Calculated properties

formula	space group	system	theory	remark	relative energy E_rel (reference: P1 structure) [meV atom⁻¹]
hexagonal tungstia	P6/mmm	-	rSCAN	doubtful: it includes the strain energy of another functional's geometry	-19.17
AlSb	Pa-3	-	WC	doubtful: it includes the strain energy of another functional's geometry	-128.3
high quartz (silicon(IV) oxide)	-	-	PET-MAD-S 1.6+D3(BJ) (machine-learned potential)	-	-52.34
rhombohedral KIO3	R3m	started as R3	PBE+D3	-	4.37